DFT results

formula	theory	result
Ge:Ga ([Ga] = 10^20.25 cm⁻³) grown at 900 °C	our DFT code (r2SCAN)	log10 of the free hole concentration p in cm⁻³ 20.25; acceptor level E_A 0.00847 eV
sodium-doped CdTe with a dopant concentration of 10^16.65 cm⁻³, grown at 800 °C and anion share 0.2	VASP (PBEsol)	log10 of the free hole concentration p in cm⁻³ 15.06; acceptor level E_A 0.0498 eV; base-10 logarithm of the compensating charge per cubic centimeter 16.66; dopant supersaturation -0.767 eV
lithium-doped SnSe with a dopant concentration of 10^20.3 cm⁻³, grown at 700 °C and anion share 1	HSE (33% exact exchange) defect energies in mass action	log10 of the free hole concentration p in cm⁻³ 20.32; base-10 logarithm of the compensating charge per cubic centimeter 17.8; log10 concentration at the solubility limit (at./cm³) 19.71; dopant supersaturation 0.202 eV
germanium grown at 450 °C with boron and carbon doping concentrations of 10^20.21 and 10^15 cm⁻³	VASP (PBEsol with hybrid band edges)	log10 of the free hole concentration p in cm⁻³ 20.20; dopant supersaturation 1.39 eV
Si, doped with 10^19.8 cm⁻³ Ga, grown at 680 °C	HSE (25% exact exchange in Si, 33% in Ge) defect energies with mass action	log10 of the free hole concentration p in cm⁻³ 19.80; dopant supersaturation 0.363 eV
aluminum-doped 4H-SiC with a doping concentration of 10^19.5 cm⁻³, grown at 2175 °C and anion share 1	VASP (PBEsol)	log10 of the free hole concentration p in cm⁻³ 18.75; log10 concentration at the solubility limit (at./cm³) 20.68; dopant supersaturation -1.02 eV
lithium-doped ZnTe with a dopant concentration of 10^17 cm⁻³, annealed at 500 °C after growth at 800 °C, an anion share of 1 and a hydrogen partial pressure of 10^−1 bar	VASP (PBEsol with hybrid band edges)	log10 of the free hole concentration p in cm⁻³ 17.35; log10 concentration at the solubility limit (at./cm³) 20.68; dopant supersaturation -0.814 eV
WSe2, doped with 10^20.64 cm⁻³ Nb, grown at 1100 °C with anion share 0.7	VASP (PBEsol with hybrid band edges)	log10 of the free hole concentration p in cm⁻³ 20.64; acceptor level E_A 0.139 eV; dopant supersaturation -0.146 eV
sulfur-doped CuI with a dopant concentration of 10^15.1 cm⁻³, grown at 350 °C and anion share 0.75	VASP (PBEsol with hybrid band edges)	log10 of the free hole concentration p in cm⁻³ 19.14; acceptor level E_A 0.327 eV; base-10 logarithm of the compensating charge per cubic centimeter 18.12; log10 concentration at the solubility limit (at./cm³) 18.38; dopant supersaturation -0.212 eV
4H-SiC, doped with 10^20.2 cm⁻³ Al, grown at 1600 °C with anion share 1	VASP (PBEsol with hybrid band edges)	log10 of the free hole concentration p in cm⁻³ 17.48; base-10 logarithm of the compensating charge per cubic centimeter 18.45; dopant supersaturation 0.443 eV
beryllium-doped BP with a dopant concentration of 10^19.8 cm⁻³, grown at 1100 °C and anion share 0.25	HSE06 (33% exact exchange in cubic BN) defect energies in mass action	log10 of the free hole concentration p in cm⁻³ 19.78; log10 concentration at the solubility limit (at./cm³) 19.09; dopant supersaturation 0.399 eV
beryllium-doped BAs with a dopant concentration of 10^19 cm⁻³, grown at 880 °C and anion share 0.2	VASP (PBEsol with hybrid band edges)	log10 of the free hole concentration p in cm⁻³ 19.00; acceptor level E_A 0.0474 eV; dopant supersaturation -0.0796 eV